Computed values

With r²SCAN, we obtain for CrB-type NdPt an average Nd Bader charge of 1.56 e and an average Pt Bader charge of -1.56 e. With r²SCAN, we obtain for monoclinic LaHfNbN3 (space group P2_1/m) a stiffness matrix element C44 of 140 GPa, a stiffness matrix element C55 of 86.2 GPa, a stiffness matrix element C66 of 112 GPa, a stiffness matrix element C15 of 13.3 GPa, a stiffness matrix element C25 of -14.1 GPa and a stiffness matrix element C35 of 4.3 GPa. Calculations on monoclinic PbBiVO5 (space group C2/m) with r²SCAN yield a principal component of the electric field gradient at the lead site of -19.6 ×10²¹ V/m², a lead electric field gradient (EFG) asymmetry parameter of 0.02, a principal component of the electric field gradient at the bismuth site of -59.0 ×10²¹ V/m², a bismuth electric field gradient (EFG) asymmetry parameter of 0.36, a size of the Bi NMR quadrupolar coupling C_Q of 602 MHz and a frequency of the uppermost Bi NQR line of 99.2 MHz. With r²SCAN, we obtain for KGdW2O8 (space group C2/c) an average K Bader charge of 0.88 e, an average Gd Bader charge of 2.26 e, an average W Bader charge of 3.10 e and an average O Bader charge of -1.17 e. Calculations on tetragonal Sc2ZrAuN (space group P4/mmm) with r²SCAN yield a 400–700 nm absorption cross section per volume of a sphere in water in the small-particle limit of 18 μm²/μm³ and a 700–1350 nm absorption cross section per volume of a sphere in water in the small-particle limit of 6.7 μm²/μm³. With r²SCAN, we obtain for monoclinic Mg5Ag2Ga2 (space group C2/m) a compression modulus of 55 GPa. With r²SCAN+rVV10, we obtain for orthorhombic GeSe2 (space group Fdd2) a stiffness matrix element C44 of 7.4 GPa, a stiffness matrix element C55 of 17.2 GPa and a stiffness matrix element C66 of 13.6 GPa. Calculations on monoclinic Pd4Cu5As (space group C2/m) with r²SCAN yield an interband part of Im ε(ω) at a photon energy of 0.5 eV of 78, an interband part of Im ε(ω) at a photon energy of 0.75 eV of 57, an interband part of Im ε(ω) at a photon energy of 1 eV of 39, an interband part of Im ε(ω) at a photon energy of 1.25 eV of 30, an interband part of Im ε(ω) at a photon energy of 1.5 eV of 25 and an interband part of Im ε(ω) at a photon energy of 2 eV of 17.